r²SCAN+rVV10 run on 4Hb-tantalum disulfide finished: barrier to sliding = 2.52 meV/Å², barrier to sliding, at the harder gap if there are two = 2.52 meV/Å²
DFT (r2SCAN) run on Sr2NiNbO6 (I4/m) finished: volume = 12.0 Å³/atom